At the LDA level, CdZn3Te4 (space group P63mc) shows a hole effective mass mh* harmonically averaged over directions of 0.200 m_0.

According to GGA-PBEsol, Zr3La4O12 (space group R-3) ((0001) in-plane biaxial strain of -0.5%) has a hole effective mass mh* harmonically averaged over directions of 1.134 m_0, a strain energy per atom of 0.815 meV atom⁻¹ and a mean in-plane stress σ∥ (positive = tensile) of -1.725 GPa.

At the vdW-DF-C09 level, Sn5Ge3O8 (space group Cm) (remark: doubtful) shows a hole effective mass mh* harmonically averaged over directions of 2.688 m_0.

According to GGA-PBEsol, NbTaSe5 (space group Pmm2) has a hole effective mass mh* harmonically averaged over directions of 1.218 m_0.

According to r²SCAN, delafossite LuAgO2 (space group R-3m) (remark: doubtful) has a hole effective mass mh* harmonically averaged over directions of 0.779 m_0.

According to GGA-PBEsol, wurtz-stannite SnCdLi2S4 ((010) in-plane biaxial strain of +3%) has a hole effective mass mh* harmonically averaged over directions of 0.633 m_0.

According to GGA-PBEsol, LaTeCl (space group P4/nmm) (-2.4% uniaxial strain along [110]) has a hole effective mass mh* harmonically averaged over directions of 0.367 m_0, a strain energy per atom of 5.559 meV atom⁻¹ and a σ (uniaxial, tension positive) of -2.733 GPa.

At the LDA level, Tl2TeCl6 (space group Fm-3m) (uniaxial [001] strain of -1%) (remark: doubtful) shows a hole effective mass mh* harmonically averaged over directions of 3.164 m_0.